an O vacancy with added N near the interface of amorphous SiO2 on amorphous InGaZnO4 (model 2), 0.5 Å into the amorphous SiO2 from interface 2; HSE06 (remark: one site in one model; not checked against measurements); binding energy (positive if bound) relative to a free N atom (charge +1 before and after) 4.52 eV
an O vacancy with added N near the interface of amorphous Al2O3 on amorphous InGaZnO4, 0.6 Å into the amorphous Al2O3 from interface 1; HSE06 (remark: one site in one model; a lower structure may be missing; a lower electronic state wasn't relaxed; includes a wider rearrangement of the stack; not checked against measurements); binding energy (positive if bound) relative to a free N atom (Fermi level at the VBM of amorphous InGaZnO4) 2.60 eV; binding energy (positive if bound) relative to a free N atom (Fermi level at mid-gap of amorphous InGaZnO4) 1.29 eV